Simulation summary

When Nb6Fe7 in R-3m, #166 (same cell size and shape as Nb6V7) is calculated with PBEsol+DMFT, the largest lasting magnetic moment of any d shell in the paramagnetic regime is 1.253 μ_B, the max. instantaneous d moment is 2.188 μ_B and the mass enhancement m*/m is 2.379. We ran PBEsol+DMFT on MoNi7 in Fm-3m (-3% biaxial strain in the (001) plane) and found that its largest lasting magnetic moment of any d shell in the paramagnetic regime is 0.401 μ_B, its max. instantaneous d moment is 1.788 μ_B and its mass enhancement m*/m is 1.782. We ran PBEsol+DMFT on MgMnFe2N in P4/mmm, #123 and found that its largest lasting magnetic moment of any d shell in the paramagnetic regime is 2.016 μ_B and its max. instantaneous d moment is 2.644 μ_B. We ran PBEsol+DMFT on PtNb2Te6 in C2/m and found that its largest lasting magnetic moment of any d shell in the paramagnetic regime is 0.157 μ_B, its max. instantaneous d moment is 1.748 μ_B and its mass enhancement m*/m is 1.092. When TiIn2AlO6 in R3, #146 (biaxial ε∥ = -2%, (0001) plane) is calculated with PBEsol+DMFT, the largest lasting magnetic moment of any d shell in the paramagnetic regime is 0.963 μ_B and the max. instantaneous d moment is 1.335 μ_B. We ran PBEsol+DMFT on CoCuInSb in P2/m, #10 and found that its largest lasting magnetic moment of any d shell in the paramagnetic regime is 0.247 μ_B, its max. instantaneous d moment is 1.416 μ_B and its mass enhancement m*/m is 1.333. When Ni3Co in P63/mmc, #194 is calculated with PBEsol+DMFT, the largest lasting magnetic moment of any d shell in the paramagnetic regime is 1.218 μ_B, the max. instantaneous d moment is 1.728 μ_B and the mass enhancement m*/m is 2.487. When CrFePt2 in Pmma is calculated with PBEsol+DMFT, the largest lasting magnetic moment of any d shell in the paramagnetic regime is 2.134 μ_B and the max. instantaneous d moment is 2.563 μ_B. When MnFe5Ga4 in P4/mmm, #123 is calculated with PBEsol+DMFT, the largest lasting magnetic moment of any d shell in the paramagnetic regime is 2.222 μ_B and the max. instantaneous d moment is 2.769 μ_B. We ran PBEsol+DMFT on Ta3Mo4 in R3m, #160 and found that its largest lasting magnetic moment of any d shell in the paramagnetic regime is 0.060 μ_B, its max. instantaneous d moment is 1.765 μ_B and its mass enhancement m*/m is 1.049. We ran PBEsol+DMFT on ZrMnPt2 in P4/mmm and found that its largest lasting magnetic moment of any d shell in the paramagnetic regime is 2.997 μ_B and its max. instantaneous d moment is 3.289 μ_B. When LuCoGaO4 in Cm, #8 (under 12 GPa pressure) is calculated with PBEsol+DMFT, the largest lasting magnetic moment of any d shell in the paramagnetic regime is 2.846 μ_B and the max. instantaneous d moment is 2.874 μ_B.